{"formula": "amorphous In-Ga-Zn oxide (In:Ga:Zn = 3:1:1)", "case": "O atom (bonded to 1 In and 2 Ga; 2.83 Å from the defect) at an O vacancy (charge +2; the missing O was bonded to 2 In and 1 Ga; nearest metals Ga at 1.8 Å, In at 2.0 Å, In at 2.5 Å, In at 3.4 Å and Zn at 3.5 Å)", "xc": "r2SCAN", "remark": "such values missed their lab check; a learned potential made the glass; includes a lasting rearrangement of the glass; the sign means little, as η is near 1", "¹⁷O quadrupole coupling C_Q (eQV_zz/h) [MHz]": -2.75, "quadrupolar asymmetry parameter ηQ": 0.95}
{"formula": "Al3Ru2", "sg": "I4/mmm, No. 139", "case": "aluminum-site iron (Fe(Al)), the lowest of the inequivalent sites", "xc": "RPBE on r2SCAN geometries", "remark": "not checked against measurements", "dissolution energy of Fe with elemental bulk Fe and Al as reference states [eV]": 1.43}
{"formula": "polar o-phase ZrO2 (Pca21, No. 29) with Se at an anion-site fraction of 1.56%", "case": "stress-free, Zr32O63Se cell, uniform polarization reversal with oxygen crossing the cation planes, through Pbcm", "xc": "LDA", "remark": "not checked against measurements", "activation barrier for ferroelectric switching [meV per formula unit]": 111.9, "total energy change on polarization reversal with the dopant configuration frozen [meV per formula unit]": 0.1, "half of the polarisation reversal 2P_s along the c-axis [μC/cm2]": 62.6}
{"formula": "F-doped amorphous In-Zn-O (one F_O, In:Zn = 1:1)", "case": "at an O site originally bonded to Zn at 1.86 Å, Zn at 1.88 Å, In at 2.07 Å", "xc": "HISS", "remark": "a learned potential made the glass; not checked against measurements; one site in one model", "Fermi level, counted upwards from the conduction band minimum, at which the ion takes two electrons and parts into a neutral O vacancy and a distant ion (charge +1) [eV]": 0.12}
{"formula": "amorphous GaZnO_x (Ga/Zn = 2/1)", "case": "O atom (bonded to 2 Ga and 1 Zn; 3.89 Å from the defect) at interstitial H (charge -1; as H on metal; nearest metals Ga at 1.6 Å, Zn at 1.8 Å, Ga at 2.9 Å, Ga at 3.2 Å and Zn at 3.2 Å)", "xc": "HSE06 on r2SCAN geometries", "remark": "such values missed their lab check; a learned potential made the glass; usually not the lowest form at this charge", "¹⁷O quadrupole coupling C_Q (eQV_zz/h) [MHz]": 4.83}
{"formula": "gaseous Hf(OMe)4(PMe3)⁺", "case": "doublet, cation of: tetramethoxo(trimethylphosphine)hafnium", "xc": "ωB97X-D3(BJ)", "shortest Hf–O bond length (central atom to ligand) [Å]": 1.905, "max. central atom-ligand distance d(Hf-O) [Å]": 1.957, "r(Hf-P) [Å]": 2.993, "smallest angle between two Hf–O bonds at the same Hf atom [degrees]": 105, "max. bond angle O-Hf-O [degrees]": 113, "minimum O-Hf-P angle [degrees]": 65}
{"formula": "ferroelectric o-phase (Pca21) Hf0.5Zr0.5O2 (001) layer between two grounded Ta-terminated TaN (111) contacts", "case": "8 cation planes thick, ordered alloy, rock-salt TaN strained to fit the film, abrupt single-domain model, polarization counted from cubic fluorite, with 1/2 O removed and 1/2 N added for each outermost cation at its top interface", "xc": "LDA on r2SCAN+rVV10 geometries", "remark": "not checked against measurements; an electrode reconstructed; a band edge is near the Fermi level in r2SCAN+rVV10, so carriers may spill into the film; electrons in the film probably pin an interface's barrier", "change in mean electron barrier of both interfaces on polarization reversal (Pup − P_down) [eV]": -0.88}
{"formula": "Si(100)-(2×1), with one NH2 and one H on each dimer, and every NH2 on the same side of the row", "case": "band of the rock of NH2 bonded to Si (2 modes per cell) at the reacting site after the step N-H* + SiMe3(NMe2) → N-SiMe3* + HNMe2, 1.2 nm² cell", "xc": "rev-vdW-DF2", "remark": "not checked against measurements; the product may have lower forms", "IR intensity per cell with the field normal to the surface [km/mol]": 0.6}
{"formula": "rutile (O2Ti)", "case": "vacancy–gallium complex (Va(O)–Ga(Ti)), charge 0, spin 1/2, about C1 symmetry, nucleus: O with 3 Ti at 1.85 to 2.02 Å, 2.02 Å from the atom with the most spin", "xc": "r2SCAN on HSE06 geometries", "remark": "the defect's images may have set the spin's place; in a test radical the isotropic part was over 25% off the all-electron value", "a_iso(¹⁷O) [MHz]": 4.10, "¹⁷O anisotropic hfi parameter (A∥ − a)/2 [MHz]": -2.22}
{"formula": "bare MgO(100) surface", "case": "ordered monolayer of the sulfonic acid C8H18O3S (R-SO3H → RSO3* + H*, R = octyl, H* on a surface anion), 3.25 molecules per nm², 2 per cell", "xc": "BEEF-vdW on rev-vdW-DF2 geometries", "remark": "not checked against measurements", "monolayer formation energy per molecule from the uncoated substrate and the vapor (negative values favorable) [eV]": -2.37}
{"formula": "zinc-blende Si0.5Ge0.5", "case": "oxygen–phosphorus complex (O(i)–P(Ge)), an ordered alloy, charge +1, Cs symmetry, local vibrational mode: the 6th highest of 7, in a phonon gap", "xc": "r2SCAN", "fraction of the mode's kinetic energy on a nearby Ge atom (3rd largest contribution among 4 such atoms)": 0.03, "fractional contribution of a nearby germanium atom to the kinetic energy of the mode (4th highest of 4 such contributions)": 0.03, "angle between ⟨110⟩ and the displacement of the defect P atom [degrees]": 16}
{"formula": "La on Al's site near the interface of amorphous Al2O3 on amorphous InGa3Zn2O8", "case": "0.4 Å into the amorphous InGa3Zn2O8 from interface 1, at a site bonded to 5 O", "xc": "TASK", "remark": "one site in one model; shallow levels aren't counted; includes a wider rearrangement of the stack", "stable charge state at the VBM of amorphous InGa3Zn2O8 [e]": 2, "stable defect charge for the Fermi level at the bottom of the conduction band of amorphous InGa3Zn2O8 [e]": 0.00}
{"formula": "hydroxylated m-ZrO2(001) slab with 7.5 bridge-bonded OH per nm² of surface", "case": "O atom (in C4H10AlO; bonded to C and Al, and to Zr of the surface) of the adsorbed product of the step O-H* + AlMe2(OiPr) → O-AlMe(OiPr)* + CH4, coverage 0.93 per nm²", "xc": "r2SCAN ΔSCF on r2SCAN+rVV10 geometries", "remark": "its lab check passed, but had no case like this; the product may have lower forms", "binding energy Eb of the oxygen 1s level with respect to the vacuum level of the surface without adsorbates (calibrated to one measured line) [eV]": 536.03, "oxygen 1s core-electron binding energy shift (ΔCEBE) from the same level in the substrate [eV]": 1.01, "initial-state component of the O 1s binding energy shift with respect to the substrate line [eV]": 0.05, "final-state term of ΔEB(O 1s) relative to the substrate peak [eV]": 0.96}
{"formula": "sapphire (Al2O3)", "case": "hydrogen–hafnium complex (H(i)–Hf(Al)), in its lowest form at each charge", "xc": "HSE06", "remark": "the pair may not be bound; not checked against measurements", "V_rel (q = +2, EF = VBM) [Å³]": 16.6, "relaxation volume in charge state +2 with the Fermi level at the conduction band minimum [Å³]": 33.0, "sensitivity of the defect formation energy to biaxial tensile strain in the (001) plane, charge state +2, electron chemical potential at the VBM [meV/%]": -143, "minimum ∂E_form/∂ε over orientations, uniaxial tension along [100] with lateral relaxation, charge state +2, Fermi level at Ev [meV/%]": -75, "formation energy change per unit tensile strain under [100] uniaxial stress, highest value over orientations, q = +2, EF at the valence band maximum [meV/%]": -7}
{"formula": "arsenic vacancy with N added, close to the interface between Al2O3 and Ga-terminated GaAs(001)", "case": "1.7 Å into the GaAs from interface 1, the upper cation-terminated (001) face of GaAs against Al2O3", "xc": "HSE06", "remark": "one site in one model; shallow levels aren't counted", "charge state stable throughout the band gap of GaAs [e]": 0.00}
{"formula": "BF3 adsorbate on the (010) face of fluorinated β-Ga2O3, 2.9 terminal F/nm² and 8.7 bridging F/nm²", "case": "coverage 0.73 per nm², intact", "xc": "HSE06-D3//r2SCAN+rVV10", "remark": "not checked against measurements; the surface is metastable, as it has a lower form", "adsorption energy E_ads (negative = exothermic) [eV]": -1.00}
{"formula": "ordered Hf0.5Zr0.5O2", "sg": "Pc, No. 7", "case": "hafnium-site rhodium (Rh(Hf)), polar orthorhombic phase, Hf and Zr in alternate (001) planes, charge 0, spin 1/2, about C1 symmetry, nucleus: Rh with 6 O at 1.94 to 2.09 Å, part of the defect and with the most spin", "xc": "r2SCAN on HSE06 geometries", "Voronoi spin population of the atom [electrons]": 0.667}
{"formula": "one chlorine atom introduced into the amorphous Ru70Ta30 structure", "case": "in one cell, at the highest saddle of the easiest endless path, with nearby atoms Ru 2.27, Ru 2.28, Ru 2.31, Ta 2.46, Ru 2.60, Ru 2.69, Ta 2.93 Å away, without zero-point energy", "xc": "r2SCAN", "remark": "not checked against measurements; an unconverged hop may be higher; for H in metallic glasses such barriers are mostly above the measured ones; a learned potential made the glass", "overall activation barrier per atom for permeation from Cl2 in the gas phase [eV]": 2.87, "diffusion barrier [eV]": 1.98}
{"formula": "beta-CSi", "case": "cobalt interstitial (Co(i)), charge +1, 2 unpaired electrons", "xc": "HSE06", "remark": "from a small supercell, whose images affect the defect strongly", "on-site spring constant k_min of cobalt in the most compliant direction [eV/Å²]": 17.8, "on-site IFC of Co (intermediate axis) [eV/Å²]": 20.0, "on-site force constant of Co along the stiffest direction [eV/Å²]": 20.0}
{"formula": "bare Pt(111)", "case": "ordered monolayer of the sulfonic acid C12H26O3S (R-SO3H → RSO3* + ½ H2, R = dodecyl), 5 molecules per nm², 1 per cell", "xc": "rev-vdW-DF2", "remark": "not checked against measurements; includes a rearrangement of the surface", "monolayer formation energy per molecule from the uncoated substrate and the vapor (negative values favorable) [eV]": -1.30, "reaction energy per unit area relative to the uncoated surface and gas-phase molecules (negative = favorable) [eV/nm²]": -6.5}
{"formula": "amorphous GaZnO_x (Ga/Zn = 5/1)", "case": "O atom (bonded to 3 Ga at 1.83 to 1.89 Å) (the higher in coupling of 2 such), defect-free, quenched sample 6", "xc": "HSE06 on r2SCAN geometries", "remark": "such values missed their lab check; a learned potential made the glass", "¹⁷O quadrupole coupling C_Q (eQV_zz/h) [MHz]": 6.33}
{"formula": "the intermediate in the aqueous cleavage of the Ga-O bond of GaF2(H2O)-OGa(OH)2(H2O) (a cluster model of Ga2O3) by HCl", "case": "3 further explicit waters, etchant at 1 mol/L, its parts already together, a path on which the metal first binds the new group; at this point: with the bond whole and a new group other than water on the metal", "xc": "ωB97M-V/SMD//B3LYP-D4", "WBI(Ga–O_leaving)": 0.40, "Wiberg bond index (WBI) for the new Ga-Cl bond": 0.71}
{"formula": "boron-doped amorphous silica (4 B per 15 Si, Si30B8O72 supercell)", "case": "reaction B-O + HCl → B-Cl + H-O of one molecule with one B-O bond, at one 1.36 Å bond picked as typical, with the attacked B bonded to 3 O, and the leaving O to 1 B and 1 Si at an angle of 143° to the bond", "xc": "rev-vdW-DF2 on r2SCAN+rVV10 geometries", "remark": "barely checked against measurements; the glass is a bond-switching model; probably about 0.2 eV too low, to judge by coupled cluster on molecules; the highest of 2 saddles", "saddle-point energy (isolated molecule + pristine glass taken as zero) [eV]": 0.93, "barrier height from the molecule's lowest-energy configuration adjacent to the bond [eV]": 0.98}
{"formula": "InGaZnO4 in the R3m structure with 11.1% Sc occupancy of the Zn positions (dopant density 1.4×10²¹ cm⁻³)", "case": "crystal with Ga and Zn in separate layers, periodic array of neutral dopants, at the undoped r2SCAN lattice, no spin-orbit coupling", "xc": "HSE06 on r2SCAN geometries", "remark": "not checked against measurements", "rigid-band EF − E_CBM of the pure host at equal electron concentration [eV]": 1.329, "density of states at the Fermi energy for a rigid-band model of the pristine host with equal electron density [per eV per cm³]": 2e+21}